Formula & Space group & Case & Method & δ(Ir) relative to metallic Ir [mm/s] \\
\hline
Co-Rh-Ir compound CoRh9Ir2 & P4/mmm & Ir-193 Moessbauer spectrometry & r²SCAN & 0.68 \\
Sr2RuIrSi2 (strontium ruthenium iridium silicide) & P-4m2 & Ir-193 Moessbauer spectrometry & r²SCAN & 0.13 \\
Co-Ni-Ir compound CoNiIr2 & C2/m & Ir-193 Moessbauer spectrometry & r²SCAN & 0.68 \\
Sc-Mg-Ru-Ir compound Sc5Mg2RuIr2 & P4/mbm & Ir-193 Moessbauer spectrometry & r²SCAN & 2.53 \\
Sr-Ir-In compound SrIr2In9 & P6/mmm & Ir-193 Moessbauer spectrometry & r²SCAN & -0.51 \\
CaYIrO6 (calcium yttrium iridium oxide) & P-31c & Ir-193 Moessbauer spectrometry & r²SCAN & 1.56 \\
Ti6IrTe2 (titanium iridium telluride) & P-62m & Ir-193 Moessbauer spectrometry & r²SCAN & 2.83 \\
Mg6IrCu5 & Cmmm & 193Ir Mössbauer spectrum & r²SCAN & 0.34 \\
Ca-Rh-Ir-Sn compound Ca2Rh3IrSn4 & P-4m2 & Ir-193 Moessbauer spectrometry & r²SCAN & -0.61 \\
La-Ir-Zn-Al compound LaIrZnAl & R3m & Ir-193 Moessbauer spectrometry & r²SCAN & 1.23 \\
Sc4IrGe8 & Pmm2 & 193Ir Mössbauer spectrum & r²SCAN & 0.32 \\
Ba3ZrIr2O9 & P63/mmc & 193Ir Mössbauer spectrum & r²SCAN & -0.89 \\